Calculated properties

According to DFT (LDA), LiInAg6O4 (R-3m) has an average electron effective mass of 0.33 m0.
According to r²SCAN+D4, a nanosheet of BeCl2 (P-3m1) (2 layers thick) has a calculated direct gap E_g,dir of 6.958 eV.
At the HSE06@PBE level, a (11-20) slab of In2AlP2As (P3m1) (thickness t = 10.4 Å) shows an electron affinity of 4.0 eV.
According to RPBE+D3, neutral antisite Al on the As sublattice (next to 4 Al) in InAl2PAs2 (Imm2) (30-atom supercell, elemental reference states) (remark: doubtful: it includes the strain energy of another functional's geometry) has a defect formation energy of 3.7 eV.
According to DFT-PBE, Rb substituting for K in KMnP (P4/nmm) (under -1.5% of biaxial strain in the (001) plane, 25% Rb) (remark: not the ground state) has an a-axis lattice constant of 3.737 angstrom, a unit-cell edge length c of 11.02 angstrom, a mean dopant–neighbour distance over the 4 closest atoms of 3.389 angstrom and a change in average atomic volume of 2.165 %.
At the DFT-PBEsol level, PtCu5 (P-3m1) shows an enthalpy of formation of 0.0 eV/atom.
According to WC, a (11-20) slab of NaBiS2 (R-3m) (thickness t = 4.0 Å) has an ionisation energy of 4.9 eV.
At the PBE+D3(BJ) level, MoReS4 (Pm) shows an enthalpy of formation of -0.7 eV/atom.
According to PET-OMat-S (machine-learned potential), a (11-20) slab of GaAlNP (P3m1) (thickness t = 3.5 Å) has an E_surf of 0.3 J/m^2.
At the DFT-PBEsol level, the (11-20) surface of KBiS2 (R-3m) (10.4 Å film) shows an ionisation energy of 4.3 eV.
According to rev-vdW-DF2, a neutral missing H atom in TiH (Fm-3m) (calculated in a cell of 54 atoms) has a density of states within about 0.4 eV of the Fermi energy of 0.870 states/eV per atom.
At the DFT-r2SCAN level, the (010) surface of HfNbAl6 (C2/m) (9.7 Å film) (remark: doubtful: it includes the strain energy of another functional's geometry) shows an E_surf of 2.0 J/m^2.
At the DFT-PBE level, Nb-site Zr in ordered Ta0.5Nb0.5Al3 (Cmmm) (in-plane biaxial strain of -0.75%, (010)-oriented ({001} in the tetragonal setting), 1 of 4 sites doped) (remark: doubtful: it includes the strain energy of another functional's geometry) shows a substitutional energy of 0.0 eV.
At the DFT-PBEsol level, ordered Sn0.5Si0.5O2 (I-4) shows an a-axis lattice constant of 5.252 angstrom, a unit-cell edge length c of 7.740 angstrom, a crystal density of 3.279 g/cm3, a mean nearest-neighbour distance of 1.692 angstrom and a minimum nearest-neighbour distance of 1.643 angstrom.
At the DFT (LDA) level, GeSi2 (P3m1) shows a calculated direct gap E_g,dir of 1.336 eV.
According to DFT-PBE, Hf substituting for Ba in Ba3N (P63/mcm) (1 in 18) has a substitutional energy of 0.0 eV.